Simulation summary

HSE06 run on MgLa₂ [No. 139], at 1.5 GPa finished: computed band-gap energy = 0.0 eV
r²SCAN+rVV10 run on LiPS [P21/m] (remark: doubtful: it relaxed to a cell whose proportions differ from the given one's by over 8%) finished: computed band-gap energy = 0.2 eV
HSEsol run on InB3N2Sb2 [Pmm2] finished: computed band-gap energy = 0.0 eV
MGGAC run on LiOsI₆ [No. 166], at 1 GPa finished: computed band-gap energy = 0.0 eV
r2SCAN run on Sn2HgSeTe2 [Imm2] finished: computed band-gap energy = 0.0 eV
HSE06 run on SbTeCl, atomically thin sheet finished: computed band-gap energy = 2.1 eV
HSE06 run on Pd₃FePt₄ [No. 123] finished: computed band-gap energy = 0.0 eV
PBEsol run on Tl₃WO₃F₃ [No. 146], at 4 GPa finished: computed band-gap energy = 2.6 eV
r2SCAN run on Ba₃Au₂Zn₂P₄ [No. 164] finished: computed band-gap energy = 0.0 eV
HSE06+D3(BJ) run on C₉H₉ClN₂O₂ [No. 2], +1.6% biaxial strain in the (001) plane finished: computed band-gap energy = 3.5 eV
PBEsol run on Ta₆Mo [No. 139], -3% biaxial strain in the (110) plane finished: computed band-gap energy = 0.0 eV
GW (G₀W₀@HSE06) run on ZnSiO₃ (zinc metasilicate) [No. 38] finished: computed band-gap energy = 6.2 eV
WC run on SrAu₂GeS₂Se₂ [No. 18], P21212 order with 54% unlike pairs (remark: doubtful: the cells may differ in a second way, such as a distortion that only some of them made, so their differences needn't come from the stated change) finished: computed band-gap energy = 1.3 eV
DD-PBE0 run on TiSi₃O₈ [No. 65] finished: computed band-gap energy = 4.0 eV
PBEsol run on RhSnTe [P21/c] (remark: doubtful: the gap is so narrow that the bands may be crossed or inverted) finished: computed band-gap energy = 0.1 eV
HSE06 run on corundum-type Mg₄Ta₂O₉, -0.75% biaxial strain in the (0001) plane finished: computed band-gap energy = 6.1 eV
BEEF-vdW run on As₈Te₃ [No. 166], -4.5% biaxial strain in the (0001) plane, other dimensions held finished: computed band-gap energy = 0.0 eV
HSE06 run on Cu₃AgSn₂S₄Se₂ [No. 1] finished: computed band-gap energy = 0.7 eV
r²SCAN+rVV10 run on FeV2S6 [C2/m] finished: computed band-gap energy = 0.0 eV
TM run on CoGaAl [No. 131], +1% uniaxial strain along [001] finished: computed band-gap energy = 0.0 eV
GW (G₀W₀@HSE06) run on SbGa₃Se₆ [No. 11], on the lattice of SbAs3Se6 finished: computed band-gap energy = 1.7 eV
HSE06 run on zeta-dimanganese nitride [No. 60] (remark: doubtful: it relaxed to a cell whose proportions differ from the given one's by over 8%) finished: computed band-gap energy = 0.0 eV
r²SCAN+D4 run on C₃₀H₁₈ [No. 15], at 4 GPa finished: computed band-gap energy = 1.1 eV
PBEsol run on LaCuOS [P4/nmm] finished: computed band-gap energy = 1.5 eV; vs lab value: band gap 3.1 eV (298 K)